First-principles data

LC-ωPBE-D3(BJ)/SMD//B3LYP-D4 gives the wet-etch step in which OH⁻(aq) breaks the Si-Si bond of SiH₂(OH)-Si(SiH₃)₂GeH₃ (cluster model of SiGe) (3 further explicit waters, etchant at 1 mol/L, associative path) (remark: this method missed its lab check) a Gibbs energy barrier at 25 °C (largest rise from the reactants or any minimum reached first) of 58.7 kJ/mol and a log10 of the Eyring rate per bond in s⁻¹ (25 °C, 1 mol/L of etchant) of 2.5. ωB97M-V/C-PCM//B3LYP-D4 predicts that Sn–O bond cleavage in Sn(CH₃)(OH)₂-OSn(OH)₂CH₃ (tin-oxo photoresist cluster model) by HF in aqueous solution (3 further explicit waters, etchant at 1 mol/L, an alternative to the lowest path found, a path on which the metal first binds the new group) (remark: this method missed its lab check; rough, as a constrained structure stands in for a saddle; the metal has fewer neighbors than in many solids, so may react far more easily than its film; the metal may hold too few waters; ωB97M-V's barriers on metals are below measured ones; forms with a further bridge, which can be much lower, were left out) has a Gibbs energy barrier at 25 °C (largest rise from the reactants or any minimum reached first) of 68.8 kJ/mol. ωB97M-V/SMD//B3LYP-D4 gives the aqueous oxidation of the Si-Si bond of Si(OH)3-SiH2BH3⁻ (a cluster model of boron-doped silicon) by H2O2 (3 further explicit waters, etchant at 1 mol/L, multistep oxidation) (remark: this method missed its lab check; a lower path may exist) a Gibbs energy barrier at 25 °C (largest rise from the reactants or any minimum reached first) of 125.2 kJ/mol, a log10 of the Eyring rate per bond in s⁻¹ (25 °C, 1 mol/L of etchant) of -9.1 and a log10 of the second-order Eyring rate constant per bond in L mol⁻¹ s⁻¹ (25 °C, dilute limit) of -9.1. r²SCAN-D4/SMD//B3LYP-D4 gives the aqueous cleavage of the Si-N bond of Si(NH2)3-N(SiH3)2 (a cluster model of silicon nitride) by water (helped by H2SO4) (3 further explicit waters, etchant at 1 mol/L, its parts already together, associative path) (remark: this method missed its lab check; probably overstates the barrier, as another protonated group would leave first; ωB97M-V's Si-N barriers are far below those from measured etch rates) a Gibbs energy barrier at 25 °C (largest rise from the reactants or any minimum reached first, even off the path) of 80.9 kJ/mol and a log10 of the Eyring rate per bond in s⁻¹ (25 °C, 1 mol/L of preassociated etchant) of -1.4. ωB97M-V/SMD//B3LYP-D4 gives aqueous-phase Zn–O bond scission by H₃PO₄ in the Zn(OH)(H₂O)₂–OSn(OH)₃ cluster model of In-, Ga-, Zn- or Sn-based oxides (IGZO, ITO, etc.) (3 further explicit waters, etchant at 1 mol/L, a path on which the metal first binds the new group) (remark: this method missed its lab check; the metal has fewer neighbors than in many solids, so may react far more easily than its film; the metal may hold too few waters; ωB97M-V's barriers on metals are below measured ones; forms with a further bridge, which can be much lower, were left out) a Gibbs energy barrier at 25 °C (largest rise from the reactants or any minimum reached first) of 14.1 kJ/mol and a log10 of the Eyring rate per bond in s⁻¹ (25 °C, 1 mol/L of etchant) of 10.3. ωB97M-V/C-PCM//B3LYP-D4 gives the aqueous SiF₃-OSiH₃ + H₃PO₄ + H₃O⁺ reaction (Si–O cleavage, SiO₂ cluster model) (3 further explicit waters, etchant at 1 mol/L, its parts already together, associative path) (remark: this method missed its lab check; rough, as its top isn't a saddle) a Gibbs energy barrier at 25 °C (largest rise from the reactants or any minimum reached first) of 66.4 kJ/mol and a log10 of the Eyring rate per bond in s⁻¹ (25 °C, 1 mol/L of preassociated etchant) of 1.2. ωB97M-V/SMD//B3LYP-D4 gives Si–H bond scission in SiF₃-H by F⁻(aq) (3 further explicit waters, etchant at 1 mol/L, associative path) (remark: this method missed its lab check) a Gibbs energy barrier at 25 °C (largest rise from the reactants or any minimum reached first) of 76.2 kJ/mol, a log10 of the Eyring rate per bond in s⁻¹ (25 °C, 1 mol/L of etchant) of -0.6 and a log10 of the second-order Eyring rate constant per bond in L mol⁻¹ s⁻¹ (25 °C, dilute limit) of 5.5. r²SCAN-D4/SMD//B3LYP-D4 gives the aqueous Si(OSiH₃)₂(OH)-OSiH₃ + HF + H₃O⁺ reaction (Si–O cleavage, SiO₂ cluster model) (3 further explicit waters, etchant at 1 mol/L, its parts already together, associative path) (remark: this method missed its lab check) a Gibbs energy barrier at 25 °C (largest rise from the reactants or any minimum reached first) of 66.9 kJ/mol and a log10 of the Eyring rate per bond in s⁻¹ (25 °C, 1 mol/L of preassociated etchant) of 1.1.